Calculated properties

r²SCAN predicts that Cr-doped Σ7 (213̄0)[0001] symmetric tilt grain boundary of hcp Ru (substituting for Ru 2.0 Å from the boundary plane, one solute atom per 0.61 nm²) (remark: this method missed its lab check) has a ΔE_seg (bulk Ru substitutional reference, negative = exothermic segregation) of -0.10 eV.